Calculated properties

Formula & System & Functional & Remark & Result \\
\hline
OH-terminated amorphous SiO2 (4.1 OH nm⁻²) & reaction O-H* + O-Ga(NMe2)2* → (O)2Ga(NMe2)* + HNMe2 (later ligand exchange; following O-H* + Ga(NMe2)3 → O-Ga(NMe2)2* + HNMe2; the grafted Ga is bonded to one O and one OH of the surface), simulation cell of area 1.45 nm² & r2SCAN+rVV10 & one patch of a glass that a learned potential made; the starting surface has a lower form & H-N distance at the transition state (a bond that the reaction forms) 1.39 Å; O-H distance at the transition state (a bond that the reaction breaks) 1.14 Å; Ga-N distance at the transition state (a bond that the reaction breaks) 1.92 Å; lower bound on the transition state's imaginary frequency 302 cm-1 \\
hydroxylated hexagonal La2O3(0001), with 10.0 OH per nm² & reaction O-H* + Ti(NMe2)4 → O-Ti(NMe2)3* + HNMe2 (first ligand exchange), 1.20 nm² cell & r2SCAN+rVV10 & - & H-N distance at the transition state (a bond that the reaction forms) 1.36 Å; Ti-O distance at the transition state (a bond that the reaction forms) 2.07 Å; O-H distance at the transition state (a bond that the reaction breaks) 1.15 Å; Ti-N distance at the transition state (a bond that the reaction breaks) 2.13 Å; lower bound on the transition state's imaginary frequency 742 cm-1 \\